Computed values

- amorphous In-Ga oxide (In:Ga = 1:5), O atom (bonded to 3 Ga; 3.26 Å from the defect) at an O vacancy with two H 4.2 and 7.2 Å away (charge +2; as one H on metal and a hydroxyl; the missing O was bonded to 3 Ga; the metals nearest to the vacant site are Ga at 1.9 Å, Ga at 2.2 Å, Ga at 2.3 Å, Ga at 3.0 Å and Ga at 3.0 Å): r²SCAN (remark: not checked against measurements; a learned potential made the glass; without the cell's charged background, about 0.2 eV higher per unit of positive charge; with the core hole its sign may differ) O 1s binding energy shift in the initial-state approximation, relative to the O mean in the pristine film -0.24 eV, ΔEB(O 1s, initial state) with respect to the same site in the defect-free cell -0.22 eV